According to DFT (r2SCAN), Mo5SiV6 (Immm) has a wavelength of the reflectance dip of 490 nm and a R at the reflectance dip of 56 %.

At the DFT (r2SCAN) level, AuZn2Zr (Cmcm) shows a wavelength of the reflectance dip of 670 nm and a R at the reflectance dip of 53 %.

According to DFT (r2SCAN), Sc6Zn5 (Immm) has a wavelength of the reflectance dip of 610 nm and a R at the reflectance dip of 44 %.

At the DFT (r2SCAN) level, YCu2Se3 (C2/m) shows a wavelength of the reflectance dip of 660 nm and a R at the reflectance dip of 16 %.

According to DFT (r2SCAN), AgLa (Pnma) has a wavelength of the reflectance dip of 400 nm and a R at the reflectance dip of 41 %.

According to DFT (r2SCAN), Ba9N2Sn3 (P-3m1) has a wavelength of the reflectance dip of 400 nm and a R at the reflectance dip of 33 %.

According to DFT (r2SCAN), CoGeRuTi (F-43m) has a wavelength of the reflectance dip of 630 nm and a R at the reflectance dip of 42 %.

According to DFT (r2SCAN), Ge4Ir2Sr3 (C2/m) has a wavelength of the reflectance dip of 420 nm and a R at the reflectance dip of 37 %.

At the DFT (r2SCAN) level, Al2Pd4ScTi (P4/mmm) shows a wavelength of the reflectance dip of 420 nm and a R at the reflectance dip of 35 %.

According to DFT (r2SCAN), CCa2Ru2Si2 (C2/m) has a wavelength of the reflectance dip of 540 nm and a R at the reflectance dip of 42 %.

At the DFT (r2SCAN) level, Ga2NiV (P4/mmm) shows a wavelength of the reflectance dip of 420 nm and a R at the reflectance dip of 46 %.

According to DFT (r2SCAN), CuNaSe2TeZr (Cmcm) has a wavelength of the reflectance dip of 390 nm and a R at the reflectance dip of 22 %.

According to r2SCAN+rVV10, CuSnTe2 (P2/m) has a wavelength of the reflectance dip of 720 nm and a R at the reflectance dip of 42 %.

According to DFT (r2SCAN), Y2PdSi (Amm2) has a wavelength of the reflectance dip of 720 nm and a R at the reflectance dip of 46 %.

At the DFT (r2SCAN) level, AuHf2Ir (P4/mmm) shows a wavelength of the reflectance dip of 430 nm and a R at the reflectance dip of 27 %.

According to DFT (r2SCAN), SrScIn (P4/nmm) has a wavelength of the reflectance dip of 720 nm and a R at the reflectance dip of 44 %.